| Crystal | Space group | Case | Method | Result |
|---|---|---|---|---|
| orthorhombic Mo<sub>2</sub>NbTi | Imm2, orthorhombic | - | DFT-PBEsol | longest distance from Ti to its first shell of neighbours 3.156 Å |
| hexagonal In<sub>3</sub>Co<sub>4</sub>Au | P-6m2, hexagonal | at 2.5 GPa | DFT-PBEsol | volume 16 Å³/atom |
| PtNi5 | Pmmm | - | PET-OMat-S (machine-learned potential) | formation energy 0.0 eV/atom |
| Ca2ZnO2Cl2 | I4/mmm | - | DFT-PBEsol | calculated band gap 1.9 eV |
| rhombohedral RuSnAs<sub>2</sub> | R3m, rhombohedral | at 0.5 GPa | MACE-MPA-0 (machine-learned potential) | volume 23 Å³/atom |
| EuCuCd4 | P-62m | - | PBE+U | calculated gap between filled and empty bands at the mesh's k-points, which can be wider than the band gap (0 if under 0.1 eV) 0.00 eV |
| InGaAlN3 | P3m1 | +2.4% uniaxial strain along [0001], other dimensions held | DFT-PBEsol | energy relative to the unstrained cell 7.700 meV/atom; uniaxial stress, positive in tension 8.381 GPa |
| hexagonal SnPt<sub>2</sub>Li | P6<sub>3</sub>/mmc, hexagonal | +1.5% biaxial strain in the (0001) plane | DFT-PBE | calculated band gap 0.0 eV |